First-principles data

| compound | case | method | remark | (+1/0) charge transition level above the VBM of amorphous In2O3 [eV] |
|---|---|---|---|---|
| V_O with 2 added F near the a-HfO2/a-In2O3 interface | 6.5 angstroms inside the In2O3 (amorphous) from interface 1 | HSE06 | one site in one model; this method missed its lab check | 1.01 |